Simulation summary

Ni<sub>4</sub>Pt<sub>3</sub> (space group I4/mmm) by DFT-r2SCAN => mean Bader charge (Ni) 0.23 e, mean Bader charge (Pt) -0.30 e
TaFe<sub>4</sub>Sn (space group F-43m) by DFT-r2SCAN => electrons per atom (filled shells, Ta 5d) 4.2, band centre from the Fermi level (filled shells, Ta 5d) -2.59 eV, electrons per atom (filled shells, Fe 3d) 6.8, band centre from the Fermi level (filled shells, Fe 3d) -2.51 eV, electrons per atom (filled shells, Sn 5s) 1.3, band centre from the Fermi level (filled shells, Sn 5s) -8.74 eV
PtZn<sub>2</sub>Ga (space group P6<sub>3</sub>/mmc) by DFT-r2SCAN => bulk modulus 134 GPa
Sc<sub>4</sub>HfGa<sub>5</sub> (space group P4/mmm) by DFT-r2SCAN => sizes of spin moments (with spin-orbit coupling, Sc) 0.24 μB